Relaxed structures from a DFT study of the gas-phase silylation Pt(CH3)2(cod) + SiHCl3 → Pt(SiCl3)(CH3)(cod) + CH4; cod: 1,5-cyclooctadiene

They can include metastable forms and fragments. Learned potentials proposed many of the starting structures.

An intermediate (10 C, 3 Cl, 19 H, 1 Pt and 1 Si atoms, singlet), relaxed in ωB97X-D3(BJ):
34
pbc="F F F"
Pt -0.419 0.172 -0.743
C 1.323 1.212 -1.507
H 2.284 0.745 -1.249
H 1.324 2.245 -1.126
H 1.286 1.285 -2.604
C -1.522 1.755 -1.512
H -2.387 1.433 -2.106
H -1.898 2.338 -0.656
H -0.889 2.399 -2.135
C 1.18 -1.19 0.22
H 1.823 -1.433 -0.627
C -0.034 -1.85 0.283
H -0.246 -2.587 -0.498
C -0.929 -1.937 1.502
H -0.562 -2.751 2.154
H -1.926 -2.241 1.156
C -1.051 -0.634 2.314
H -0.253 -0.574 3.069
H -1.995 -0.663 2.878
C -1.032 0.644 1.49
H -1.992 1.145 1.345
C 0.108 1.362 1.202
H -0.021 2.395 0.866
C 1.514 0.974 1.6
H 1.687 1.267 2.652
H 2.205 1.579 0.998
C 1.851 -0.516 1.41
H 1.61 -1.087 2.318
H 2.94 -0.612 1.283
Cl -0.722 0.455 -4.415
Si -0.521 -0.791 -2.801
H -1.874 -0.488 -0.55
Cl -2.044 -2.161 -3.02
Cl 1.183 -1.888 -3.193
